Simulation summary

When oxygen on a nitrogen site at a coherent twin boundary on (111) passing through the cation plane in NTi (space group Fm-3m) is calculated with RPBE on r2SCAN geometries (remark: not checked against measurements; the reference site may not be converged), the ΔE_seg (site adjacent to the fault plane, nearest position, negative = segregation favored) is -0.035 eV.
We ran HSE06 on r2SCAN geometries (VASP) on N substituting for Si at an extrinsic stacking fault (ESF) on (111) in Si (space group Fd-3m) (charge +1) (remark: not checked against measurements) and found that its ΔE_seg (site adjacent to the fault plane, nearest position, negative = segregation favored) is 0.033 eV and its segregation energy at the lowest-energy site near the fault (negative = bound) is -0.001 eV.